Calculated properties

tetragonal germanium disulfide (#137); MACE-MPA-0+D3(BJ) (machine-learned potential); B0 18 GPa [experiment: GeS2 (amorphous): bulk modulus = 13.5 GPa]
Sr2Zr3O8 (C2/m); LC-ωPBE; B0 118 GPa
triclinic Zr4Ru (#2); DFT-r2SCAN; B0 113 GPa
orthorhombic TaMoRhCo (#69); PET-OMat-S (machine-learned potential); B0 239 GPa
orthorhombic CdHg2Se2Te (#36); MACE-MPA-0 (machine-learned potential); B0 37 GPa
Ga6Te3SeS2 (Cm); rVV10; B0 25 GPa
Zr4N3O (Cmmm); DFT-HSE06; B0 245 GPa
trigonal Nb2W4Mo3 (#164); PET-OMAD-S (machine-learned potential); B0 251 GPa